Calculations on PuClF in P-6m2 with r2SCAN meta-GGA yield a c-axis hole mass mh,c of 8.2 m_0.
With r2SCAN+rVV10, we obtain for NaUCl4 in C2/m, No. 12 a mh* (∥ b) of 3.4 m_0.
With r2SCAN meta-GGA, we obtain for Na2SnTeO6 in P21/c a mh* (∥ b) of 3.4 m_0, a c-axis hole mass mh,c of 5.0 m_0 and a mh* normal to the bc plane of 6.0 m_0.
Calculations on KNaYF5 in C2/c, No. 15 with r2SCAN meta-GGA yield a mh* (∥ b) of 15 m_0 and an effective mass of holes at 4° to the bc-plane normal of 21 m_0.
With r2SCAN+U+rVV10, we obtain for SrNi2Te3O8Cl2 in P21/c, No. 14 an effective mass of holes at 23° to the bc-plane normal of 4.2 m_0, a mh* (∥ b) of 6.1 m_0 and a hole effective mass along a direction 6° from [10−1] of 8.0 m_0.
Calculations on Cu2CoSiS4 in I-42m with r2SCAN meta-GGA yield a hole effective mass mh* in the (001) plane of 0.72 m_0.
With r2SCAN meta-GGA, we obtain for Rb2Li2PbO4 in C2/m, No. 12 a hole band mass in a direction inclined at 4° to [100] of 1.8 m_0, a mh* (∥ b) of 5.3 m_0 and a hole effective mass at 4° from the c* axis of 5.5 m_0.
Calculations on titanium triselenide in P21/m, No. 11 with r2SCAN+rVV10 yield an effective mass of holes in the a direction of 0.38 m_0, a mh* (∥ b) of 0.70 m_0 and a mh* (⊥ ab plane) of 13 m_0.
Calculations on C16H17NO3S in P-1, No. 2 with r2SCAN+rVV10 yield a hole band mass in a direction inclined at 2° to [100] of 11 m_0.
With r2SCAN meta-GGA, we obtain for CaLa2PdO6 in P21/c, No. 14 a mh* (∥ b) of 2.7 m_0, a hole effective mass at 21° from the c axis of 3.6 m_0 and an effective mass of holes at 21° to the bc-plane normal of 4.9 m_0.
With r2SCAN+rVV10, we obtain for C9H8F7NSi in P-1, No. 2 a hole band mass in a direction inclined at 4° to [100] of 8.7 m_0 and a hole effective mass at 15° from the c axis of 30 m_0.
With r2SCAN+rVV10, we obtain for ordered Cs0.75K0.25I in Cmmm, No. 65 an effective mass of holes in the a direction of 2.4 m_0, a c-axis hole mass mh,c of 2.4 m_0 and a mh* (∥ b) of 2.4 m_0.
With r2SCAN meta-GGA, we obtain for KCmO2 in R-3m a hole effective mass mh* in the (001) plane of 8.1 m_0 and a c-axis hole mass mh,c of 12 m_0.
With r2SCAN+U, we obtain for Ag2PbFeF8 in P2/m a hole effective mass along a direction 17° from [101] of 3.5 m_0, a mh* (∥ b) of 8.2 m_0 and a hole band mass in a direction inclined at 20° to [100] of 22 m_0.
Calculations on LaSmCr2O8 in I-4m2, No. 119 with r2SCAN+U yield a hole effective mass mh* in the (001) plane of 4.2 m_0 and a c-axis hole mass mh,c of 4.2 m_0.
With r2SCAN meta-GGA, we obtain for RbNaRe2O8 in C2/m a hole effective mass along a direction 2° from [101] of 3.4 m_0, a mh* (∥ b) of 6.3 m_0 and a hole effective mass along a direction 19° from [10−1] of 6.8 m_0.